When substitutional Sn on the Tl site in cubic Tl2PdF6 [Fm-3m] (1 out of 8) is calculated with GGA-PBEsol, the a-axis lattice constant is 8.541 Å and the lattice volume change on a per-atom basis is 0.342 %.
We ran r²SCAN on a (100)-oriented monoclinic WTi2CaO8 surface [C2/m] (10.5 Å thin film) and found that its E_vac − E_CBM is 4.94 eV.
When a (001)-oriented monoclinic VMn2S4 surface [C2/m] (10.4 Å thin film) is calculated with vdW-DF-cx (remark: doubtful: it includes the strain energy of another functional's geometry), the γ_surf is 1.24 J m⁻².
When the (001) surface of Pd5Al2 [C2/c] (10.7 Å film) is calculated with GGA-PBEsol, the workfunction is 4.69 eV.